Calculated properties

t-phase Hf0.5Zr0.5O2 (P42/nmc) with 3.12% Ba (cation-site basis) and 1.56% compensating O vacancies (O-site basis) (zero stress, one Zr16Hf15BaO63 special quasirandom structure (SQS)) was studied in r²SCAN (remark: not checked against measurements; the tetragonal cell is distorted, and is tetragonal only on average), where its mean high-frequency relative permittivity equals 4.88.
Within r²SCAN, the C_i defect in 4H-SiC (P63mc, #186) (spin magnetic moments of 2 and 1 μB in charge states 0 and -1, respectively, metastable in charge state 0) (remark: such values missed their lab check) is found to have an E_rel (q = 0, from the q = -1 geometry) of 0.99 eV, a S_HR in charge state 0, from the geometry of charge state -1 of 22, an effective mode energy in charge state 0, one-dimensional 0/-1 configuration coordinate of 42 meV, an E_rel (q = -1, from the q = 0 geometry) of 0.74 eV, a S_HR in charge state -1, from the geometry of charge state 0 of 13 and an effective mode energy in charge state -1, one-dimensional 0/-1 configuration coordinate of 53 meV.
An O atom (bonded to 2 In and 2 Ga; 3.01 Å from the defect) at an O vacancy (charge +2; the missing O was bonded to 1 In and 2 Ga; nearest metals Ga at 1.8 Å, Ga at 2.2 Å, In at 2.7 Å, Ga at 3.5 Å and Ga at 3.5 Å) in amorphous In-Ga oxide (In:Ga = 1:2) was studied in r²SCAN (remark: such values missed their lab check; a learned potential made the glass; includes a lasting rearrangement of the glass), where its electric quadrupole coupling constant C_Q of the O-17 nucleus equals -3.40 MHz and its EFG tensor asymmetry equals 0.86.
Mo at the Σ11 (113)[1-10] STGB in fcc Cu (substituted for Cu, areal solute concentration 1.18 atoms/nm²) was studied in PBEsol + Landauer transport (remark: the same calculation in r2SCAN missed its lab check on pure metals' clean boundaries; what a magnetic solute adds depends strongly on the functional; the functionals differ on the solute's moment; may not be converged; its magnetic state is unsure), where its spin-up specific resistance equals 0.910 fΩ m² and its spin-down specific resistance equals 0.910 fΩ m².
Within GGA-PBEsol, Ar interstitial migration in beta-Ga2O3 (path: the lowest for long-range travel along one line, charge 0) (remark: not checked against measurements) is found to have a lowest principal component of the activation elastic dipole tensor, transition state minus the orientation average of the ground state (positive if the crystal expands) of -4.8 eV, a middle eigenvalue of ΔP = P_saddle − ⟨P_ground state⟩, with ⟨ ⟩ the average over orientations (positive for lattice expansion) of 0.2 eV and a highest principal value of the activation elastic dipole tensor (saddle point minus orientation-averaged ground state, positive for expansion) of 5.6 eV.
I transfer from adsorbed TiI2 to the Si/Ti-terminated C54-TiSi2(131) surface (unit cell with a < b < c) to give TiI* and I* was studied in harmonic transition-state theory on RPBE//rev-vdW-DF2, where its log10 k_fwd (s⁻¹) at 200 °C equals 4.4, its log10 k_fwd (s⁻¹) at 300 °C equals 5.8, its log10 k_fwd (s⁻¹) at 400 °C equals 6.8 and its log10 of the reverse reaction rate per site in s⁻¹ at unit coverages and 300 °C equals 11.2.
Within r²SCAN+rVV10//rev-vdW-DF2, NiF3 (R-3) (remark: not checked against measurements; open d shells are described poorly without a U) is found to have a ΔH_f of -1.99 eV/atom.
the reaction BHCl* → BCl* + H* on Ru(0001) was studied in r²SCAN+rVV10//rev-vdW-DF2 (remark: not checked against measurements), where its Δ_rE for separately adsorbed species equals -0.19 eV.
the aqueous wet-etch step in which water breaks the Si-Br bond of the post-halogen-etch silicon model cluster SiH(SiH3)2-Br (in neat water with 3 additional explicit waters, associative route) was studied in ωB97M-V/SMD//B3LYP-D4 (remark: this method missed its lab check; the change with temperature is unreliable; rough, as its top isn't a saddle), where its Gibbs free energy barrier at 80 °C (largest rise from the reactants or any preceding minimum) equals 30.6 kJ/mol, its log10(k_Eyring/s⁻¹) per bond at 80 °C in pure water equals 8.3, its Gibbs free energy barrier at 160 °C (largest rise from the reactants or any preceding minimum) equals 41.9 kJ/mol and its log10(k_Eyring/s⁻¹) per bond at 160 °C in pure water equals 7.9.
Within r²SCAN ΔSCF on HSE06 geometries, a Si atom (bonded to 3 Si at 2.34 to 2.39 Å; 2.1 Å from the defect's centre; 6.7 Å into the Si from the interface) at a Si vacancy (charge -1; spin moment 1 μB; 6.7 Å into the Si from the interface) in a stack of SiO2 on Si(110) (remark: atoms' shifts narrowly missed their lab check; one small model of the interface; the mean of any spin-split line; the frozen core made Si's shifts 12% too large in test molecules; not converged with the cell's size) is found to have a Si 2p BE shift (zero at the mean line inside defect-free Si) of -1.16 eV.
Within GGA-PBEsol, the band of the O-H stretch of OH bonded to two Al (the lower in wavenumber of 2 such; one mode per cell) at the reacting site after the step O-H* + O-HfCl3* → (O)2HfCl2* + HCl (earlier: HfCl4 binds at O-H and loses Cl as HCl) on α-Al2O3(0001) (hydroxylated, bridging OH: 15.3 nm⁻²) (A_cell = 1.4 nm²) (remark: the product may have lower forms) is found to have an average interatomic distance in the bonds that stretch of 0.974 Å.
the gas-phase dissociative ionization e⁻ + RhH2F → RhH2 + F⁺ + 2 e⁻ was studied in B2GP-PLYP-D3(BJ)//ωB97X-D3(BJ) (remark: not checked against measurements; a species has a lower, rearranged form), where its reaction threshold energy from thermochemistry at 0 K equals 20.98 eV.
The removal of one surface atom as Ni(g) on initially bare NiAl(110), after adsorbing 17.3 Br per nm² (0.92 nm² cell) was studied in r²SCAN+rVV10 (remark: not checked against measurements; a rebuilt layer, which a real surface needn't reach; an upper bound), where its energy cost of removal at the easiest site found, with any ligands abstracted from the surface equals 4.10 eV.
Within HSE, an O vacancy occupied by a single H atom in amorphous In-Ga-Zn-O (In:Ga:Zn = 4:2:3) (remark: a learned potential made the glass; not checked against measurements) is found to have a site-to-site standard deviation of the H incorporation energy into the vacancy from H2 gas, per H, q = 0 (empty) and q = +1 (filled), E_F at the CBM of 0.31 eV and a site-to-site standard deviation of the H incorporation energy into the vacancy from H2 gas, per H, q = +2 (empty) and q = +1 (filled), E_F at the CBM of 0.31 eV.
Within r²SCAN+rVV10, the band of the Si-Br stretch of Br bonded to Si (mixed with the motion of the slab's own bonds; 8 modes per cell) on dimerized Si(100) slab (2×1 reconstruction, one terminal Br per dimer atom) (A_cell = 1.2 nm²) (remark: less sure, as it couples to atoms that were held) is found to have a band composition (share of the assigned motion) of 68 %.
Within LAK on r²SCAN geometries, an H atom (neighbours Zn at 1.57 Å (which has 3 O), In at 1.95 Å (4 O); nearest O at 2.34 and 2.54 Å) at an O vacancy holding one H (charge 0; as H on metal; the missing O was bonded to 2 In and 2 Zn; nearest metals In at 1.9 Å, In at 2.2 Å, Zn at 2.3 Å, Zn at 2.5 Å and In at 3.5 Å) in amorphous 1:1:4 indium-gallium-zinc oxide (remark: not checked against measurements; a learned potential made the glass; it may ionize in a larger cell; this form is never the stable one in HSE06) is found to have a Fermi contact term of the ¹H hyperfine interaction of 4.6 MHz, a principal hyperfine parameter A_ii of ¹H (smallest in magnitude) of 3.2 MHz, a second-strongest principal hyperfine coupling to the hydrogen-1 nucleus of 3.9 MHz and a ¹H hyperfine coupling tensor principal component (largest in magnitude) of 6.8 MHz.
Ba-substituted perovskite SrTiO3 (1 Ba on Sr sites per 4 formula units) ((001) film at +1% biaxial strain, space group Pmm2, pseudocubic axes a ≤ b) was studied in PBEsol on r²SCAN+rVV10 geometries (remark: not checked against measurements; for one orientation of the dopants), where its average Born effective charge of Ba along the a axis equals 2.77 e, its ⟨Z*_bb⟩ of Ba equals 2.77 e, its Born effective charge along c averaged over all Ba ions equals 2.71 e, its average Born effective charge of Sr along the a axis equals 2.59 e, its ⟨Z*_bb⟩ of Sr equals 2.59 e and its Born effective charge along c averaged over all Sr ions equals 2.55 e.
Within ωB97X-D3(BJ), gaseous S2F10 (name: disulfur decafluoride) is found to have an E_ZPE of 1.005 eV.
the gas-phase reaction MoO2(tBu-amd)2 + NH3 → MoO2(NH2)(tBu-amd) + HtBu-amd (tBu-amd: N,N'-di-tert-butylacetamidinato) was studied in r²SCAN-D4//PBE0-D3(BJ) (remark: not checked against measurements; the barrier from the reactants' complex may be much higher), where its one-step enthalpic barrier at 298 K, measured from the isolated reactants equals 59.4 kJ/mol.
the gas-phase dissociative electron attachment e⁻ + SiMe2(OH) → SiMe2 + OH⁻ was studied in ωB97M-V//ωB97X-D3(BJ) (remark: not checked against measurements), where its reaction threshold energy from thermochemistry at 0 K equals 2.47 eV.
Within r²SCAN, an O atom (bonded to 2 Ga; to 1 In and 2 Ga without the defect; 2.36 Å from the defect) at an O vacancy (charge +2; the missing O was bonded to 3 Ga; nearest metals Ga at 2.0 Å, Ga at 2.2 Å, Ga at 2.3 Å, Ga at 3.2 Å and Ga at 3.9 Å) in a-In-Ga-O (cation ratio In:Ga = 1:5) (remark: such values missed their lab check; a learned potential made the glass) is found to have an electric quadrupole coupling constant C_Q of the O-17 nucleus of -5.98 MHz and an EFG tensor asymmetry of 0.85.
the second transition state in the aqueous oxidation of the Ge-Si bond of GeH2-Si on an edge of a ten-atom cage cut from silicon and capped with H, as on a (100) face, with Si elsewhere (a cluster model of SiGe) by HO2⁻ (3 further explicit waters, etchant at 1 mol/L, multistep oxidation; at this point: Ge-O forms, Ge-Si breaks and O-O breaks) was studied in B3LYP-D4/C-PCM, where its Ge-Si bond distance (bond to the leaving group) equals 2.892 Å, its imaginary frequency magnitude equals 394 cm-1, its r(Ge–O, forming) equals 2.616 Å and its angle between the forming bond and the leaving-group bond equals 36 deg.
Within r²SCAN+rVV10, one Ga atom on a free-standing GaS monolayer missing one S atom from its upper face (where the adatom comes to rest from above, 2D periodic sheet model with 63 atoms) is found to have a HOMO energy relative to the vacuum level on the atom's side of -5.25 eV and a LUMO energy relative to the vacuum level on the atom's side of -4.46 eV.
Within r²SCAN, tetragonal LaNi2Sn2 (I4/mmm, #139) (r2SCAN-relaxed structure) is found to have a ρ₀λ product along a (constant mean free path approximation) of 13.5 ×10⁻¹⁶ Ω m², a product of bulk resistivity and electron mean free path for current along c, with constant mean free path of 10.6 ×10⁻¹⁶ Ω m² and a constant-mean-free-path ρλ (harmonic mean over the three principal axes) of 12.4 ×10⁻¹⁶ Ω m².
the reaction cyclo[CH2CH2CH2CHCH]* → cyclo[CH2CH2CHCHCH]* + H* on Si-terminated TiSi(210) (axes b < c < a) was studied in r²SCAN+rVV10//rev-vdW-DF2 (remark: not checked against measurements), where its Δ_rE for separately adsorbed species equals 0.47 eV.
Within rev-vdW-DF2, an antiparallel bilayer of PtSe2 on GaSe in AbbA BaC stacking (sites lettered from the bottom, anions in capitals, strained to a common lattice) (remark: not checked against measurements) is found to have an electrostatic potential difference (vacuum above minus vacuum below) of -126.7 mV, an interlayer shear mode of rigid layers of 12.7 cm-1 and a layer-breathing mode (LBM) frequency for rigid layers of 25.8 cm-1.
a near-interface O vacancy with N incorporated in an amorphous Al2O3/bixbyite In2O3(001) stack (0.0 Å from interface 1, on the bixbyite In2O3 side) was studied in HISS (remark: one site in one model; includes a wider rearrangement of the stack; not checked against measurements), where its binding energy of N relative to a free N atom (positive if bound), charge state +2 before and after binding equals 2.59 eV, its binding energy of N relative to a free N atom (positive if bound), charge state +1 before and after binding equals 3.47 eV, its N binding energy (relative to the isolated atom, positive means bound) with the electron chemical potential at the VBM of In2O3 (bixbyite) equals 4.46 eV and its E_bind(N) (isolated-atom reference, exothermic positive, E_F at midgap of bixbyite In2O3) equals 2.69 eV.
Within GGA-PBEsol, a fully strained (unrelaxed in-plane) epitaxial Co layer on Al(110) (remark: the same calculation in r2SCAN+rVV10 missed its lab check on wetting; includes a change of the substrate itself; a form with a torn or sheared substrate is lower) is found to have a layer 1 addition energy per atom, relative to the equilibrium bulk metal (negative: wets) of 0.05 eV, a differential formation energy per atom of monolayer 2 (reference: unstrained bulk metal) of 1.04 eV, a formation energy of the first monolayer per unit area, from the bulk metal and the bare substrate of 0.07 J m⁻², a cohesive energy per atom of the first monolayer on the substrate, including film–substrate bonding, vs. free atoms (positive = bound) of 5.77 eV and an energy of the substrate-capped first monolayer relative to the uncapped overlayer, per film atom of -0.80 eV.
Within HSE06 on r²SCAN+rVV10 geometries, antipolar orthorhombic (Pbca) Hf0.5Zr0.5O2 doped with 3.12 cat.% Si (zero stress, one Zr16Hf15SiO64 special quasirandom structure (SQS)) (remark: not checked against measurements) is found to have an E_HOMO − E_HOMO(polar Pca2_1 phase), anion-aligned of 0.03 eV and a ΔE_C relative to the polar Pca21 phase (aligned at the anions) of -0.19 eV.
the gas-phase dissociative electron attachment e⁻ + WCpH → WH + Cp⁻ was studied in PBE0-D3(BJ)//ωB97X-D3(BJ) (remark: not checked against measurements), where its reaction threshold energy from thermochemistry at 0 K equals 2.26 eV.
Within HSE, F on O's site in HfZrO4 (Pc) (polar orthorhombic phase, Hf and Zr in alternate (001) planes, charge 0, spin 1/2, on the O site with 1 Hf and 2 Zr at a mean 2.11 Å, about C1 symmetry, nucleus: Hf with 7 O at 2.04 to 2.27 Å, 3.49 Å from the atom with the most spin) (remark: hardly checked against measurements for such a metal; the isotropic part lacks core polarization) is found to have a ¹⁷⁷Hf principal hyperfine coupling constant (smallest in magnitude) of 6.40 MHz, a principal component of A(¹⁷⁷Hf) with the second-largest magnitude of 7.19 MHz and a largest-magnitude principal value of the ¹⁷⁷Hf hyperfine tensor of 7.74 MHz.
Within r²SCAN+rVV10, the reaction Mo(PhEt)2 → C16H19Mo* + H* (by C-H scission; Mo(PhEt)2 = bis(ethylbenzene)molybdenum) at a full inhibitor layer of bis(dimethylamino)dimethylsilane (bound by SiMe2(NMe2)2 → SiC6H17N2* + ½ H2; 2.0 per nm²), less one molecule per cell, on pristine Mo(110) (slab cell with a surface area of 1.54 nm²) (remark: a spectator ligand has slipped on or left its metal) is found to have a r‡(C–H) for the reacting atoms of 1.36 Å, a r‡(H–Mo) for the reacting atoms of 2.19 Å and a r‡(C–Mo) for the reacting atoms of 3.53 Å.